Computed values

At the DFT-HSE06 level, the (010) surface of Pb4SnSe2Te3 in Imm2 (9.5 Å film) shows a calculated direct band gap of 1.205 eV. According to DFT-HSE06, the (110) surface of rock-salt GaN in Fm-3m (10.5 Å film) has a calculated direct band gap of 0.847 eV. Measurements on bulk GaN (2H, P63mc) find a band gap of 3.4 eV. At the HISS level, a freestanding sheet of rhodium(III) bromide (RhBr₃) in C2/m (3 ML) shows a calculated direct band gap of 3.431 eV. According to rev-vdW-DF2, a freestanding sheet of PdP₂S₆ in C2 (1L) has a calculated direct band gap of 1.086 eV.